Computed values

crystal  system  functional  remark  result
the reaction acac* + N2H4* → Hacac* + NH2NH* on Rh(211)  Hacac: acetylacetone (enol), acac: acetylacetonate  harmonic transition-state theory on rev-vdW-DF2  this method missed its lab check on barriers; a lower minimum lies just before the saddle  log₁₀(k$_1$/s⁻¹), forward step, per site with θ = 1 for each adsorbed reactant, T = 200 °C 7.8; log₁₀(k$_1$/s⁻¹), forward step, per site with θ = 1 for each adsorbed reactant, T = 300 °C 8.4; log₁₀(k$_1$/s⁻¹), forward step, per site with θ = 1 for each adsorbed reactant, T = 400 °C 8.8
the reaction chain-C6* → CCCC* + C2* on Ru(0001)  chain-C6: a chain of bare carbon atoms  harmonic transition-state theory on RPBE//rev-vdW-DF2  -  log10 of the forward rate constant in s⁻¹ at 200 °C -1.3; log10 of the forward rate constant in s⁻¹ at 300 °C 1.1; log10 of the forward rate constant in s⁻¹ at 400 °C 2.7; log10 of the reverse rate coefficient in s⁻¹ per surface site at 300 °C, for unit coverages of the reacting species 1.0
the reaction Mo(CH2CHCH2)Cp(CO)* → Mo(CH2CHCH2)(CO)* + (Cp)* on Mo(110)  -  harmonic transition-state theory on rev-vdW-DF2  this method missed its lab check on barriers; DFT didn't follow the whole path  log10 of the forward rate constant in s⁻¹ at 200 °C 3.0; log10 of the forward rate constant in s⁻¹ at 300 °C 4.8; log10 of the forward rate constant in s⁻¹ at 400 °C 6.1; log10 of the reverse rate coefficient in s⁻¹ per surface site at 300 °C, for unit coverages of the reacting species 0.3
SiH$_4$(ads) → SiH$_3$(ads) + H(ads) on Ir(111) at a Si precoverage of 7.8 nm⁻²  surface cell area 1.03 nm²  harmonic transition-state theory on optB88-vdW//rev-vdW-DF2  the same calculation in rev-vdW-DF2 missed its lab check on clean surfaces' barriers  log10 of the forward rate constant in s⁻¹ at 200 °C 7.3; log10 of the forward rate constant in s⁻¹ at 300 °C 8.1; log10 of the forward rate constant in s⁻¹ at 400 °C 8.6; log10 of the reverse rate coefficient in s⁻¹ per surface site at 300 °C, for unit coverages of the reacting species 1.0; log10 of the reaction probability per incident gas molecule at 300 °C -3.5